First-principles data

Q: What does DFT (r2SCAN) give for the recoil ejection of H from the surface of surface obtained by adding 4.7 H atoms per nm² to bare W(110) (outward normal impulse on an outermost hydrogen atom bound to the surface via 3 tungsten neighbors, 0.85 nm² simulation cell at 0 K) (remark: this method missed its lab check on differences between elements' cohesive energies)?
A: The frozen-geometry removal energy E_rem of neutral H is 3.17 eV.

Q: What does PBEsol on r2SCAN geometries give for the recoil ejection of F from the surface of initially bare TiN(100), then modified (added F: 16.8 per nm²) (kick along the outward normal to the F atom, which has 1 F-Ti bond to the surface and is outermost, 0.71 nm² cell at 0 K) (remark: not checked against measurements)?
A: The frozen-geometry removal energy E_rem of neutral F is 5.72 eV.

Task: estimate the PBEsol on r2SCAN geometries result for the recoil ejection of SiCl3 from the surface of pristine Si(100) in the p(2×2) buckled-dimer reconstruction after an uptake of 6.8 HCl nm⁻² (whole SiCl3 group kicked along the outward surface normal, 1 Si–Si bond to the surface, group's Si atom 1.03 Å below the topmost atom, 1.18 nm² cell, 0 K) (remark: the same calculation in r2SCAN missed its lab check on differences between elements' cohesive energies).
Answer: single-point removal energy of neutral SiCl3 with no geometry optimization 2.99 eV

Q: What does PBEsol on r2SCAN geometries give for the recoil ejection of Ag from the surface of bare Ag(111) slab (kick along the outward normal to the Ag atom, which has 9 Ag-Ag bonds to the surface and is outermost, 0.86 nm² cell at 0 K) (remark: the same calculation in r2SCAN missed its lab check on differences between elements' cohesive energies)?
A: The frozen-geometry removal energy E_rem of neutral Ag is 3.79 eV.

Q: What does RPBE on r2SCAN geometries give for the recoil ejection of Hf from the surface of fluorinated monoclinic HfO2(001), with 7.6 bridging F per nm² (kick along the outward normal to the Hf atom, which has 4 Hf-O and 2 Hf-F bonds to the surface and lies 1.13 Å below the highest atom, 1.06 nm² cell at 0 K) (remark: not checked against measurements)?
A: The frozen-geometry removal energy E_rem of neutral Hf is 22.88 eV.

Q: What does PBEsol on r2SCAN geometries give for the recoil ejection of H from the surface of α-cristobalite SiO2(101) with 4.9 Si-H per nm² (kick along the outward normal to the H atom, which has 1 H-Si bond to the surface and is outermost, 1.63 nm² cell at 0 K) (remark: not checked against measurements)?
A: The frozen-geometry removal energy E_rem of neutral H is 4.29 eV.

Task: estimate the r2SCAN+rVV10 on r2SCAN geometries result for the recoil ejection of Mo from the surface of bare Mo(211) slab (kick along the outward normal to the Mo atom, which has 8 Mo-Mo bonds to the surface and is outermost, 0.97 nm² cell at 0 K) (remark: the same calculation in r2SCAN missed its lab check on differences between elements' cohesive energies).
Answer: frozen-geometry removal energy E_rem of neutral Mo 7.21 eV

Task: estimate the HSE06 on r2SCAN geometries result for the recoil ejection of GeH from the surface of H-covered Si0.5Ge0.5(100)(2×1) (two H per dimer, one on each atom) (kick along the outward normal to the group GeH as a whole, which has 1 Ge-Ge and 2 Ge-Si bonds to the surface and whose Ge lies 1.46 Å below the highest atom, 1.22 nm² cell at 0 K) (remark: not checked against measurements).
Answer: single-point removal energy of neutral GeH with no geometry optimization 6.33 eV

Q: What does PBEsol on r2SCAN geometries give for the recoil ejection of Cl from the surface of surface obtained by adding 7.9 Cl atoms per nm² to bare Ru(0001) (outward normal impulse on an outermost chlorine atom bound to the surface via 3 ruthenium neighbors, 0.76 nm² simulation cell at 0 K) (remark: the same calculation in r2SCAN missed its lab check on differences between elements' cohesive energies)?
A: The frozen-geometry removal energy E_rem of neutral Cl is 3.56 eV.

Task: estimate the RPBE on r2SCAN geometries result for the recoil ejection of O from the surface of fluorinated α-Al2O3(0001), with 15.3 bridging F per nm² (kick along the outward normal to the O atom, which has 4 O-Al bonds to the surface and lies 2.07 Å below the highest atom, 1.37 nm² cell at 0 K) (remark: not checked against measurements).
Answer: frozen-geometry removal energy E_rem of neutral O 9.33 eV

Q: What does DFT (r2SCAN) give for the recoil ejection of Si from the surface of restructured model of amorphous Si3N4 containing NH2 and NH (Si sitting 3.29 Å below the top atom, 4-fold coordinated to substrate N, kicked straight out along the normal, lateral cell area 1.16 nm², 0 K) (remark: not checked against measurements; a learned potential made the glass)?
A: The frozen-geometry removal energy E_rem of neutral Si is 14.75 eV.

Q: What does PBEsol on r2SCAN geometries give for the recoil ejection of Cl from the surface of Cu(100), with half a layer of Cl in fourfold hollows (c(2×2)) (kick along the outward normal to the Cl atom, which has 4 Cl-Cu bonds to the surface and is outermost, 1.01 nm² cell at 0 K) (remark: the same calculation in r2SCAN missed its lab check on differences between elements' cohesive energies)?
A: The frozen-geometry removal energy E_rem of neutral Cl is 3.66 eV.

Task: estimate the PBEsol on r2SCAN geometries result for the recoil ejection of Mg from the surface of bare MgO(100) surface (Mg sitting 0.04 Å below the top atom, 5-fold coordinated to substrate O, kicked straight out along the normal, lateral cell area 1.41 nm², 0 K) (remark: not checked against measurements).
Answer: frozen-geometry removal energy E_rem of neutral Mg 10.57 eV